{"formula": "spinel Ni2GeO4", "xc": "r²SCAN+U", "formation energy [eV atom⁻¹]": -1.59}